DFT results

## Ru(CH3NC(CH3)NCH2)(Me-amd)(CO)2 adsorbed on Ru(10-15), Me-amd: N,N'-dimethylacetamidinate
rev-vdW-DF2 results
remark: some starts fell apart, so it may be short-lived
adsorbate net charge from Bader charge analysis: -1.40 e
Δφ on adsorption at 1.69 nm² per adsorbate: -1.12 eV
largest harmonic frequency of the adsorbed species: 3078 cm⁻¹

## α-quartz silicon dioxide, Te-for-O substitution (TeO), total spin moment of 2 μB in the +2 charge state and 1 μB in the +1 charge state, with a metastable structure in the +1 charge state
HSE06 results
remark: such values missed their lab check
E(q = +2, Req of q = +1) − E(q = +2, Req of q = +2): 1.17 eV
Huang–Rhys S of the final charge state +2 after a vertical transition at the geometry of charge state +1: 35
effective phonon energy at charge +2, +2/+1 configuration coordinate: 26 meV
E(q = +1, Req of q = +2) − E(q = +1, Req of q = +1): 1.06 eV
Huang–Rhys S of the final charge state +1 after a vertical transition at the geometry of charge state +2: 35
effective phonon energy at charge +1, +2/+1 configuration coordinate: 23 meV

## alpha-aluminum trifluoride (space group R-3c), H interstitial (H_i)
r2SCAN with HSE06 band edges results
remark: such peaks were too low in GaN
Eem (radiative h⁺ capture, initial charge 0): 1.84 eV

## Br-covered Mo(110) at a coverage of 7.2 Br atoms/nm², starting from the clean surface, in-plane supercell area: 0.84 nm2
RPBE//r2SCAN+rVV10 results
remark: r2SCAN+rVV10 missed its lab check on level shifts
work function Φ: 4.12 eV
work function change upon surface modification: -0.26 eV

## zincblende zinc(II) selenide, Cu-for-Zn substitution (CuZn)
r2SCAN with HSE06 band edges results
remark: a further charge may be stable; this method missed its lab check
highest stable charge state: 0.00 e
minimum stable charge q_min: -1 e

## aqueous cleavage of the B-N bond of B(OH)2-NHB(NH2)2 (a cluster model of boron nitride) by HF2⁻, 3 added explicit waters, c(etchant) = 1 mol/L, along the associative path
LC-ωPBE-D3(BJ)/SMD//B3LYP-D4 results
remark: this method missed its lab check; the change with temperature is unreliable
log10 of the reaction rate per bond in 1/s from the Eyring equation at 80 °C with 1 M etchant: 1.9

## polar orthorhombic (Pca21) ZrO2 with Al on 6.25% of the cation sites and F on 3.12% of the anion sites, stress-free, one quasi-random Zr30Al2O62F2 cell, single domain, axis 1 the long one and 3 along the polarization as counted from fluorite
r2SCAN+rVV10 results
remark: not checked against measurements
e33: -1.76 C/m²
e31: -2.11 C/m²
e32: -1.96 C/m²
e15: -0.55 C/m²
e24: 0.76 C/m²

## vacuum-separated ZrO2 (011) slab containing 8 cation planes and constructed from the non-centrosymmetric orthorhombic structure (space group Pca2_1), polar axis along c, 1 H2O adsorbed on each surface and 1 H⁺ transferred from the positive to the negative surface per 38 Å² cell
r2SCAN+rVV10 results
remark: not checked against measurements
cation interlayer distance d_7,8, counted from the positive polar face: 1.659 Å

## Sb-doped wurtzite AlN with Sb on 8.33% of cation sites, fully relaxed, single Al44Sb4N48 SQS
r²SCAN results
remark: the same calculation in r2SCAN+rVV10 missed its lab check
ε∞ (E ⊥ c): 4.97
ε∞ (E ∥ c): 5.12

## HfO2-on-silicon system with (001) substrate orientation, O atom (bonded to 3 Hf at 2.03 to 2.11 Å; 2.6 Å from the defect's centre; 5.2 Å into the amorphous HfO2 from the interface) at an O vacancy (charge 0; 4.2 Å into the amorphous HfO2 from the interface) in a stack
r2SCAN ΔSCF on HSE06 geometries results
remark: atoms' shifts narrowly missed their lab check; one small model of the interface
ΔBE (O 1s, same atom, with defect minus without): 0.01 eV

## zincblende gallium(III) antimonide (space group F-43m), Mg-for-Ga substitution (MgGa)
HSE06 + a hydrogenic model with r2SCAN's band mass results
remark: an unsure finite-size correction; spin-orbit coupling matters here, and is left out; not checked against measurements
transition level ε(1-/0) measured from the VBM: 0.02 eV
transition level ε(1-/0) measured down from the CBM: 0.86 eV

## cubic diamond (carbon), O interstitial (O_i), electrically neutral
HSE06 (partly with r2SCAN force constants) + T-matrix results
remark: not checked against measurements; from a small supercell, whose images affect the defect strongly
resonance frequency for phonon scattering: 3.9 THz

## clean (110) surface of tungsten, reaction [C5H13O2Si]* + Hf(OtBu)4 → OtBu* + [C5H13O2Si]Hf(OtBu)3* (Hf(OtBu)4 = tetrakis(tert-butoxo)hafnium) at a full inhibitor layer of trimethoxy(propyl)silane (bound by Si(nPr)(OMe)3 → SiC5H13O2* + CH2O* + ½ H2; 2.0 per nm²), A = 1.48 nm², P = 10 Pa
transition-state theory on optB88-vdW//r2SCAN+rVV10 results
remark: not checked against measurements; from a constrained structure, not a true saddle; with estimated vibrations
log10(k/s⁻¹) from the adsorbed state at 250 °C: -39.0

## an isolated pair of neutral Ne and As atoms, lowest electronic state found, head-on collision, by centre-of-mass energy
scalar-relativistic MP2 results
remark: not checked against measurements
internuclear separation at closest approach for E = 1 eV: 2.211 Å
internuclear separation at closest approach for E = 3 eV: 1.850 Å
internuclear separation at closest approach for E = 10 eV: 1.389 Å
internuclear separation at closest approach for E = 30 eV: 1.116 Å
internuclear separation at closest approach for E = 100 eV: 0.868 Å
internuclear separation at closest approach for E = 300 eV: 0.654 Å

## Si(100)-(2×1):F with F–Si–Si–F dimers, Zr atom (in Cl3Zr; bonded to 3 Cl, and to 3 F of the surface) of reacted ZrCl4 (split into Cl3FZr (with F from the slab, on F) and Cl (on Si)), surface concentration Γ = 0.85 nm⁻²
r2SCAN ΔSCF on r2SCAN+rVV10 geometries results
remark: its lab check passed, but had no case like this; its calibration, in a metal, may not carry over; other products may be lower; less sure, as electrons probably drifted into a level that the hole pulls down; less sure for a transition metal in a compound
Zr 3d5/2 binding energy (referenced to the vacuum level of the adsorbate-free surface, calibrated to one measured line): 188.46 eV

## gas-phase dissociative ionization e⁻ + PH2(OEt) → PH2 + OEt⁺ (rearranged) + 2 e⁻
ωB97M-V//ωB97X-D3(BJ) results
remark: not checked against measurements
minimum energy thermochemically required for the reaction at 0 K: 9.65 eV

## single SnTe sheet adopting the SnS crystal structure, at +2% strain along the armchair axis with the other axis held, in a form with no polar shift, on the polar form's lattice
LDA results
remark: not checked against measurements
relative energy E_rel with the polar configuration as reference: 1.02 meV per 4-atom cell

## Ge(001)-(2×1) with all other surface sites capped by H, reaction Cl* + H* → HCl(g) (recombinative desorption) with one atom from each of two neighbouring top atoms that aren't dimerised (GeH-Cl and GeH-H), 2.56 nm² simulation cell
r2SCAN+rVV10 results
remark: not checked against measurements
reaction energy including product desorption: 0.57 eV
energy change of reaction up to the adsorbed products: 0.41 eV
energy of desorption of the gaseous product: 0.16 eV

## Ca2 Cd1 Pd2 (space group Immm), r2SCAN-relaxed structure, a < b < c
r2SCAN+SOC + Boltzmann transport with a constant mean free path results
remark: not checked against measurements
transverse orbital magnetoresistance Δρ/ρ at Bλ = 100 T nm (averaged over three axes): 1.3 %
transverse orbital magnetoresistance Δρ/ρ at Bλ = 1000 T nm (averaged over three axes): 32 %
ordinary (orbital) longitudinal magnetoresistance averaged over three axes at a field–mean-free-path product of 100 T nm: 0.59 %
ordinary (orbital) longitudinal magnetoresistance averaged over three axes at a field–mean-free-path product of 1000 T nm: 12 %

## amorphous In-Ga-Zn oxide (In:Ga:Zn = 2:1:1), O atom (bonded to 1 In, 1 Ga and 1 Zn; 1.77 Å from the defect) at interstitial H (charge -1; as a hydroxyl; nearest metals Zn at 2.4 Å, Zn at 2.5 Å, In at 2.6 Å, In at 2.8 Å and In at 3.0 Å)
HSE06 on r2SCAN geometries results
remark: such values missed their lab check; a learned potential made the glass; metals trap two of the electrons, and in HSE06 such forms are almost never as stable as charge +1
¹⁷O quadrupolar coupling constant C_Q: 3.74 MHz

## nitrogen incorporated in place of oxygen in an amorphous In-Ga-O network (In-to-Ga ratio of 2 to 1), at the oxygen site with four indium nearest neighbours at 2.14, 2.16, 2.20 and 2.38 Å prior to defect formation
r²SCAN results
remark: a learned potential made the glass; not checked against measurements, and a related check on crystals missed; one site in one model
transition level ε(1-/1+) measured from the VBM: 0.93 eV

## glassy Nb2O5, one Ne atom, at the transition state in the bottleneck of one simulation cell, within a ring of 7 Nb and 7 O, centered 1.17 Å from the nearest atom of the unperturbed glass, shortest contact Ne···O 2.35 Å
r2SCAN+rVV10 results
remark: a learned potential made the glass; bonds of the glass change; the top is approximate, as no saddle converged
highest harmonic normal-mode frequency of the gas species with the glass network fixed: 290 cm⁻¹
2nd highest harmonic eigenfrequency of the guest with the glass immobilised: 120 cm⁻¹

## hydroxylated (0001) surface of α-Al2O3 with a bridging OH density of 15.3 nm⁻², Sn atom (bonded to 4 Cl, and to O of the surface) of intact adsorbed SnCl4, surface concentration Γ = 0.73 nm⁻²
r2SCAN+rVV10 results
remark: a bond of the surface opens
minimum Sn–Cl bond length: 2.37 Å
Sn-Cl bond length (max): 2.42 Å
distance from adsorbate Sn to the bonded surface O atom: 2.06 Å
vertical offset Δz from the highest non-H atom of the pre-adsorption surface: 2.4 Å

## melt-quenched amorphous InGaZnO4 (quench rate 270 K/ps), In atom (neighbours O at 2.10, 2.16, 2.22, 2.23, 2.24 and 2.27 Å; nearest metal Zn at 3.10 Å; 5.0 Å from the defect) at an O vacancy (charge +1; the missing O was bonded to 2 In, 1 Ga and 1 Zn; nearest metals Ga at 1.9 Å, Zn at 2.0 Å, In at 2.2 Å, In at 2.3 Å and Ga at 3.7 Å)
r²SCAN results
remark: not checked against measurements; a learned potential made the glass; it may ionize in a larger cell; this method's Ga and In couplings were 30 to 70% too small in two measured radicals; the isotropic part lacks core polarization; this form is never the stable one in HSE06
isotropic hyperfine constant A_iso of ¹¹⁵In: 256 MHz
A_min(¹¹⁵In) (hyperfine principal value of smallest magnitude): 253 MHz
middle eigenvalue of the In-115 hyperfine matrix (ordered by magnitude): 254 MHz
principal ¹¹⁵In hyperfine coupling constant of greatest magnitude: 262 MHz

## gaseous ZrC20H40O5 in the saturated vapor over solid Zr2(thd)2(OiPr)6, molecular crystal, space group P-1, 1 formula unit per primitive cell, an ordered model of a disordered crystal
PBE0-D4//rev-vdW-DF2 results
remark: the same calculation in rev-vdW-DF2 missed its lab check on differences between like compounds; melting and decomposition are ignored; this method overstates metal-organics' vapor pressures, on average over tenfold; a very soft mode may overstate the entropy and pressure
mole fraction x at the 1 Torr vapor-pressure temperature: 0.56

## AlAs(110) surface without adsorbates, reaction In (adatom) + Al (top layer) → In (top layer) + Al (adatom) (incorporation of an adatom), 1.36 nm² simulation cell
r2SCAN+rVV10 results
mean bond length ⟨d(In–host)⟩ in the adatom configuration: 3.06 Å
mean In-host bond distance (In in the surface layer): 2.60 Å

## gaseous SnMe3(OiPr), name: isopropoxotrimethyltin
binary-encounter-Bethe (BEB) theory on Hartree-Fock orbitals with an ωB97M-V threshold results
remark: not checked against measurements
maximum total ionisation cross section by electron impact: 22.0 Å²
peak position of the electron-impact ionization cross section: 74 eV

## 3C-SiC (space group F-43m), Al on C's site, in the growth that favours it most, with chemical potentials relative to the elements of 0 eV for Al and -0.59 eV for C
r2SCAN with HSE06 band edges results
remark: an unsure finite-size correction; not checked against measurements
charge-state +5 formation energy (EF at the VB maximum): 3.46 eV
charge-state +4 formation energy (EF at the VB maximum): 3.57 eV
charge-state +3 formation energy (EF at the VB maximum): 3.96 eV

## one excess H2O in molecular or dissociated (2 OH) form in a-InGaZnO (In/Ga/Zn = 1/4/1), at a site beside a void where it rests at charge 0 as a whole molecule, with O bonded to In at 2.24 Å
r²SCAN results
remark: a learned potential made the glass; not checked against measurements, and a related check on crystals missed; one site in one model
relative energy of the two-OH form (intact molecule taken as zero): 0.04 eV

## the aqueous cleavage of the Ge-Cl bond of Ge(OH)3-Cl by HF, 3 further explicit waters, etchant at 1 mol/L, associative path
LC-ωPBE-D3(BJ)/SMD//B3LYP-D4 results
remark: this method missed its lab check
overall free-energy barrier ΔG‡ (25 °C, largest climb from the reactants or any earlier minimum): 37.1 kJ mol⁻¹
log10 of the reaction rate per bond in 1/s from the Eyring equation at 25 °C with 1 M etchant: 6.3

## the reaction C2H4* → 2 CH2* on N/Ti-terminated TiN(100)
rev-vdW-DF2 results
remark: not checked against measurements
reaction energy for separately adsorbed reactants and products: 1.89 eV

## SiFBr2 + H⁻ channel of DEA to gaseous SiHFBr2
ωB97M-V//ωB97X-D3(BJ) results
remark: not checked against measurements
minimum energy thermochemically required for the reaction at 0 K: 3.14 eV